## hexagonal Ba5In3Ga2Sn [P-6m2]
DFT-r2SCAN results
E_f: -0.62 eV per atom

## L12 TiPt3 [Pm-3m]
DFT-r2SCAN results
perceptual lightness L*: 83
CIELAB a* (+ red, − green): 2
b* value: -5
chroma (C*ab): 5

## monoclinic Sr6Bi2PN [P21/c]
r2SCAN+rVV10 results
distance between the nearest strontium and nitrogen atoms: 2.62 angstrom
distance between the nearest strontium and phosphorus atoms: 2.91 angstrom
distance between the nearest strontium and bismuth atoms: 3.43 angstrom

## CaAgGa [Pnma]
DFT-r2SCAN results
calcium 3d density of states at the Fermi energy per eV per calcium atom: 0.37
silver 4d density of states at the Fermi energy per eV per silver atom: 0.059
gallium 4s density of states at the Fermi energy per eV per gallium atom: 0.038
gallium 4p density of states at the Fermi energy per eV per gallium atom: 0.72

## CuAu3Zn8 [Fmmm]
DFT-r2SCAN results
Fermi-level density of states g(EF) in the presence of SOC: 0.31 per eV per atom

## ThSbSe [P4/nmm]
r2SCAN+rVV10 results
second-order elastic constant C11: 126 GPa
second-order elastic constant C12: 80.1 GPa
second-order elastic constant C13: 53.1 GPa
second-order elastic constant C33: 160 GPa
second-order elastic constant C44: 39.8 GPa
second-order elastic constant C66: 61.1 GPa

## orthorhombic LaPt2Si [Cmcm]
DFT-r2SCAN results
second-order elastic constant C11: 175 GPa
second-order elastic constant C12: 110 GPa
second-order elastic constant C13: 94.0 GPa
second-order elastic constant C22: 186 GPa
second-order elastic constant C23: 131 GPa
second-order elastic constant C33: 182 GPa

## orthorhombic Mn2Rh [Cmcm]
DFT-r2SCAN results
average Bader volume per Mn atom: 11.9 Å3
average Bader volume per Rh atom: 18.1 Å3

## monoclinic Ca2MnZrO6 [P21/c]
r2SCAN+U results
average spin moment per Mn atom including induced moments: 3 μB

## rhombohedral nickel(II) perchlorate [R-3]
r2SCAN+rVV10 results
average spin moment per Ni atom including induced moments: 2 μB

## orthorhombic LaAg5Ga2 [Immm]
DFT-r2SCAN results
C_abs/V of a small sphere in water (400–700 nm): 29 μm²/μm³
C_abs/V of a small sphere in water (700–1350 nm): 4.0 μm²/μm³

## tetragonal Mg4RhCu [I422]
DFT-r2SCAN results
bandwidth of hyperbolic dispersion: 0.00 eV
avg. Im ε_inter for λ from 800 to 2500 nm: 61

## fluorite neptunia
r2SCAN+U results
energy above the ground-state hull: 0.0 meV atom⁻¹
ρ: 11.11 g/cm^3
experiment: density = 11.1 g/cm³ (cubic, 298 K)

## tetragonal Sr4EuCl10 [I4/mmm]
r2SCAN+U results
average spin moment per Eu atom including induced moments: 6.97 μB

## rhombohedral Na2TlNpCl6 [R3]
r2SCAN+rVV10 results
separation of the two highest valence bands in the VBM spin channel: 0.11 eV
depth of the opposite-spin valence-band top below the VBM: 1.94 eV

## Fe2RhIr [P4/mmm]
DFT-r2SCAN results
volume per atom: 13.3 Å^3/atom